Computed values

When gaseous Ge(NH2)⁻ (triplet, anion of: amidogermanium) is calculated with ωB97X-D3(BJ), the Ge–N interatomic distance is 1.961 Å.
We ran ωB97X-D3(BJ) on gaseous Ge(NMe2)2 (name: bis(dimethylamido)germanium) and found that its distance from central Ge to ligand N is 1.840 Å and its angle N-Ge-N is 102 degrees.